DFT results

Compound & Space group & System & Method & Remark & Density of states within about 0.2 eV of the Fermi level [states/eV per atom] \\
\hline
YAg8 & I4/mmm & (100) surface, 8.8 Å film & SCAN+rVV10 & doubtful & 0.460 \\